First-principles data

compound & symmetry & case & functional & remark & result \\
\hline
tetragonal Sr2PtZnN & P4/mmm, #123 & - & DFT (r2SCAN) & - & electronic density of states near the Fermi level (within about 0.4 eV) 0.598 states/eV per atom; highest zone-center phonon frequency of the computed cell 883.1 cm^-1 \\
AlNb2Mo3 & P2/m & - & HSEsol & - & electronic density of states near the Fermi level (within about 0.4 eV) 0.610 states/eV per atom \\
hexagonal V3Te4 & P63/m, #176 & - & vdW-DF3-opt2 & - & electronic density of states near the Fermi level (within about 0.4 eV) 0.744 states/eV per atom \\
rhombohedral Mo3Si4C7 & R3m, #160 & - & DFT (r2SCAN) & - & electronic density of states near the Fermi level (within about 0.4 eV) 0.348 states/eV per atom \\
monoclinic SrCaY2Au4Zn4 & C2/m, #12 & under biaxial strain of -1.2% in the (001) plane & DFT (r2SCAN) & doubtful: the average over energy may be far from the value at the Fermi level itself, and can even change the other way & electronic density of states near the Fermi level (within about 0.4 eV) 0.578 states/eV per atom \\
CuAu-type InCuS2 & - & cell parameters taken from YCuS2 & DFT (r2SCAN) & - & electronic density of states near the Fermi level (within about 0.4 eV) 0.478 states/eV per atom \\
TiV2Rh9 & P-3m1 & - & optB86b-vdW & - & electronic density of states near the Fermi level (within about 0.4 eV) 0.737 states/eV per atom \\
monoclinic TiSn3Se8 & P2/m, #10 & uniaxially strained by +1.2% along [100] & r²SCAN+D3(BJ) & - & electronic density of states near the Fermi level (within about 0.4 eV) 0.238 states/eV per atom; energy relative to the unstrained structure 1.084 meV atom⁻¹; uniaxial stress (tension positive) 1.098 GPa \\
rhombohedral Pt3Se4S4 & R3, #146 & - & DFT (LDA) & - & electronic density of states near the Fermi level (within about 0.4 eV) 0.524 states/eV per atom \\
tetragonal TiMnAl2 & P4/mmm, #123 & - & DFT (LDA) & - & electronic density of states near the Fermi level (within about 0.4 eV) 0.755 states/eV per atom; electron spin polarization in an energy window around EF -17.33 %; maximum site-projected spin moment 2.523 μ_B \\
orthorhombic SrMg3Ga & Cmcm, #63 & - & DFT-PBEsol & - & electronic density of states near the Fermi level (within about 0.4 eV) 0.555 states/eV per atom; highest zone-center phonon frequency of the computed cell 273.5 cm^-1 \\
orthorhombic LuCo2Ge2 & Fmmm, #69 & - & MS-PBEl & - & electronic density of states near the Fermi level (within about 0.4 eV) 0.493 states/eV per atom \\
As2SSe2 & Immm & - & PBEsol+D3(BJ) & - & electronic density of states near the Fermi level (within about 0.4 eV) 0.347 states/eV per atom \\
AuSeO3 & P21/m & - & DFT-PBEsol & - & electronic density of states near the Fermi level (within about 0.4 eV) 0.363 states/eV per atom \\
orthorhombic Th2SiGeSe2 & Immm, #71 & - & DFT-PBEsol & - & electronic density of states near the Fermi level (within about 0.4 eV) 0.236 states/eV per atom; highest zone-center phonon frequency of the computed cell 292.2 cm^-1 \\
Nb3W3Mo3MnFe2 & Imm2 & - & DFT-PBEsol & - & electronic density of states near the Fermi level (within about 0.4 eV) 0.754 states/eV per atom; electron spin polarization in an energy window around EF 25.89 %; highest zone-center phonon frequency of the computed cell 264.9 cm^-1; maximum site-projected spin moment 1.226 μ_B; E_mix (ref. NbWMoMn and NbWMoFe, both F-43m) 0.146 meV atom⁻¹ \\
trigonal Sr3Fe2PbO9 & P-3m1, #164 & - & DFT (r2SCAN) & - & electronic density of states near the Fermi level (within about 0.4 eV) 0.090 states/eV per atom; electron spin polarization in an energy window around EF 87.28 %; maximum site-projected spin moment 3.342 μ_B \\
trigonal InAl5P4Sb2 & P3m1, #156 & - & rMS-RPBEl & - & electronic density of states near the Fermi level (within about 0.4 eV) 0.089 states/eV per atom \\
CaGeIn4Se8 & R3m & on the lattice of CaGeIn4S8 & DFT-PBEsol & doubtful: a control may not isolate what it is meant to, or may not be quite as described & electronic density of states near the Fermi level (within about 0.4 eV) 0.151 states/eV per atom \\
orthorhombic W2Cr3Mo & Amm2, #38 & - & rev-vdW-DF2 & - & electronic density of states near the Fermi level (within about 0.4 eV) 0.749 states/eV per atom \\
monoclinic CaZn2Bi2 & C2/m, #12 & - & HSE12s & - & electronic density of states near the Fermi level (within about 0.4 eV) 0.044 states/eV per atom \\
orthorhombic Mg3Y6Al2In & Immm, #71 & shear strain of +4.5% between the [010] and [001] directions & WC & - & electronic density of states near the Fermi level (within about 0.4 eV) 0.655 states/eV per atom \\
cubic tantalum carbide & - & - & DFT-PBEsol & - & electronic density of states near the Fermi level (within about 0.4 eV) 0.311 states/eV per atom \\
monoclinic In6As2PSb3 & C2/m, #12 & - & DFT (r2SCAN) & - & electronic density of states near the Fermi level (within about 0.4 eV) 0.450 states/eV per atom; VRH shear modulus G 24.99 GPa; E_Hill 66.24 GPa; highest zone-center phonon frequency of the computed cell 206.3 cm^-1; E_mix (ref. In2AsSb and In2PSb, both R-3m) 0.897 meV atom⁻¹; ν_VRH 0.325 \\
monoclinic Ca2IrPtZn & Cm, #8 & - & optPBE-vdW & - & electronic density of states near the Fermi level (within about 0.4 eV) 0.364 states/eV per atom \\
tetragonal La2W4SiGe3C2 & I4mm, #107 & - & DFT (LDA) & - & electronic density of states near the Fermi level (within about 0.4 eV) 0.478 states/eV per atom \\
hexagonal hafnium diboride & - & - & HISS & - & electronic density of states near the Fermi level (within about 0.4 eV) 0.083 states/eV per atom \\
monoclinic Pd2InF8 & C2/m, #12 & uniaxially strained by -0.5% along [010] & DFT (LDA) & - & electronic density of states near the Fermi level (within about 0.4 eV) 0.259 states/eV per atom; energy relative to the unstrained structure 0.083 meV atom⁻¹; uniaxial stress (tension positive) -0.503 GPa \\
monoclinic InTaSe4 & P2/c, #13 & - & mBEEF & - & electronic density of states near the Fermi level (within about 0.4 eV) 0.132 states/eV per atom \\
Mo2ZrCN2 & I4/mmm & - & DFT (r2SCAN) & - & electronic density of states near the Fermi level (within about 0.4 eV) 0.482 states/eV per atom; highest zone-center phonon frequency of the computed cell 709.5 cm^-1 \\
hexagonal beryllium (Be) & P63/mmc, #194 & - & DFT-PBEsol & - & electronic density of states near the Fermi level (within about 0.4 eV) 0.064 states/eV per atom \\
triclinic Ba2Ca2GaSn & P-1, #2 & - & DFT-PBEsol & - & electronic density of states near the Fermi level (within about 0.4 eV) 0.766 states/eV per atom; VRH shear modulus G 12.30 GPa; E_Hill 31.03 GPa; highest zone-center phonon frequency of the computed cell 173.3 cm^-1; E_mix (ref. BaCaGa and BaCaSn, both C2/m) -5.937 meV atom⁻¹; ν_VRH 0.262 \\